Within DFT-PBEsol, the Li-Ba-Al compound LiBaAl3 [I4mm] is found to have a density ρ of 3.22 g/cm3 and an electronic density of states at the Fermi level N(EF) of 0.51 per eV per atom.